First-principles data

formula  space group  theory  ΔH_f [eV per atom]
C14H13BrO3  No. 2  r2SCAN+rVV10  -0.19